formula	space group	case	functional	remark	mean electron effective mass [electron masses]
triclinic Na4Li4HfZrO8	P-1	-	LAK	-	0.65
InGa3N4	R3m	-	DFT-r2SCAN	-	0.12
orthorhombic Li2O	Pnma	at 4 GPa	DFT-r2SCAN	doubtful: two programs disagree under PBEsol	0.98
trigonal HfSn2PtS8	P3m1	-	DFT (LDA)	-	0.54
rhombohedral K2CdSnI6	R3	+2% biaxial strain in the (0001) plane	DFT-r2SCAN	-	0.37
RaSnF6	R-3	-	TASK	-	0.77
tetragonal Pb6CdS7	I4/mmm	-	DFT-r2SCAN	-	0.26
tetragonal HfGeO4	P-4m2	-	MS2	-	0.26